| compound | space group | case | theory | calculated bandgap energy [eV] |
|---|---|---|---|---|
| Y4Ir7Pb6 | Im-3m | uniaxial [001] strain of +1%, laterally clamped | HSE | 0.00 |
| Re2IrNi3Ga2 | P-4m2 | on the lattice of Mn2IrNi3Ga2 | LDA | 0.00 |
| Ru3CuAl6 | P3m1 | - | GGA-PBEsol | 0.00 |
| SrBa4Se4S | Immm | in the unit cell of SrPb4Se4S | HSE | 2.50 |
| Mg2ZrPbO6 | R3 | on the lattice of Mg2ZrSnO6 | HLE17 | 2.82 |
| PtAg5 | P-62m | - | HSE | 0.00 |
| Cu3AsS3Se | Ama2 | - | r2SCAN-L | 0.00 |
| TlInCdGeSe4 | I222 | - | r²SCAN | 0.60 |